With PBEsol (partly with r²SCAN force constants) + T-matrix and Boltzmann transport, we obtain for Sb at the C position (Sb_C) in 4H-SiC (4H, hex. C site, net charge +1, excl. free-carrier scattering, orientation avg.) (remark: the same calculation in r2SCAN missed its lab check on dopants that give free carriers; the defect's scattering is probably a little low; rough, as it's largely extrapolated to long waves; from a small supercell, whose images affect the defect strongly) a lattice thermal conductivity at 300 K (1e21 defects/cm³) of 44.3 W/(m K).